Computed values

LDA predicts that a (10-10)-oriented surface of rhombohedral GaNiF6 (R-3) (5.6-Å-thick slab) has an E_vac − E_VBM of 9.24 eV. PBEsol gives a (11-20)-oriented surface of trigonal HgCdS2 (P3m1) (10.4-Å-thick slab) an E_vac − E_VBM of 5.73 eV.